Computed values

low-cristobalite SiO₂(101) (single-silanol coverage: 4.9 nm⁻²), band of the O-H stretch of weakly hydrogen-bonded OH bonded to Ru and Si (one mode per cell) at the reacting site after the step Ru(chd)(CO)3 → Ru(chd)(CO)2* + CO (chd = 1,3-cyclohexadiene), computational cell 1.6 nm² in area by r2SCAN+rVV10 (remark: such values missed their lab check in r2SCAN+rVV10; the product may have lower forms) -> wave number (harmonic) 3674 cm^-1, harmonic freq. (deuterated, H → D) 2676 cm^-1